Crystal & Symmetry & Case & Functional & Remark & Calculated electronic band gap [eV] & observed \\
\hline
Mg$_{2}$La$_{2}$Sb$_{2}$C & I4/mmm & - & DFT-r2SCAN & - & 0.0 & - \\
AgCd$_{2}$AlSe$_{4}$ & Cm & +3% uniaxial strain parallel to [100] & N12 & - & 0.2 & - \\
CdS & R3m & -1.5% uniaxial strain parallel to [1$\bar{1}$00] & DFT-PBEsol & - & 1.0 & unstrained CdS (phase not stated): band gap = 2.42 eV (direct, bulk) \\
BiAs$_{2}$InSe$_{2}$Te$_{4}$ & Pm & (001) biaxial strain, ε = -3% & sX-LDA & doubtful: the gap is so narrow that the bands may be crossed or inverted & 0.1 & - \\
VPdN$_{2}$ & I$\bar{4}$2d & - & DFT-PBEsol & - & 0.0 & - \\
SrNiSn$_{3}$ & I4mm & - & optB88-vdW & - & 0.0 & band gap = 0 eV (a metal, no gap) \\
ReWZr2S8 & P3m1 & - & r2SCAN-L & - & 0.0 & - \\
PbGe$_{3}$ & I$\bar{4}$2d & - & DFT-HSE06 & - & 0.0 & - \\